Formula	Symmetry	Case	Method	Remark	Result
orthorhombic In4GaAlSb6	Pmm2	In-site Mg (site 2 of 4), on 1 of 8 sublattice sites	HSE03	doubtful	density of states within about 0.4 eV of the Fermi energy 0.366 states/eV per atom
tetragonal Ru7Ge2Si5	P4/mmm	-	HSE06	-	ΔHf -0.71 eV/atom
Pd2Al	-	(001) slab, ca. 15 Å thick, outermost palladium exchanged for gold	vdW-DF3-opt1	doubtful	density of states within about 0.2 eV of the Fermi energy 0.356 states/eV per atom
KNaTaNbO6	Pmmm	-	rSCAN	doubtful: it includes the strain energy of another functional's geometry	E_mix (ref. KNaNb2O6 and KNaTa2O6, both P4/mmm) 0.353 meV atom⁻¹
tetragonal Nb4ZnSi	P4/mcc	-	r2SCAN	-	unit-cell edge length a 6.225 Å; lattice constant c 5.106 Å
monoclinic IrCo2Cu2Al5	C2/m	Al-site Si (next to 3 Al, 3 Co, 3 Cu and 2 Ir), on 1 of 15 sublattice sites	rVV10	doubtful: it includes the strain energy of another functional's geometry	substitution energy 0.20 eV
trigonal ZrPt3S2Se6	P3m1	neutral Pt-site vacancy (site 2 of 3), 36-atom supercell, referenced to the pure elements	r²SCAN+D3(BJ)	-	defect formation energy 4.19 eV
tetragonal Al2SiSe(110) slab	I-42d	10.1 Å thick	LDA	-	CBM depth below vacuum 4.71 eV